DFT results

## a-SiO<sub>2</sub> surface at a coverage of 4.1 OH/nm², band of the antisymmetric C-H stretch of CH2 bonded to C and N (the lower in wavenumber of 2 such; one mode per cell) at the reacting site before the step O-H* + (O)2Hf(NEtMe)2* → (O)3Hf(NEtMe)* + HNEtMe (earlier: Hf(NEtMe)4 binds at O-H and loses NEtMe as HNEtMe, then the grafted group loses NEtMe as HNEtMe to another O-H), cell area 1.5 nm²
rev-vdW-DF2 results
remark: one small patch, and a learned potential made the glass
average length of the stretching bonds: 1.111 Å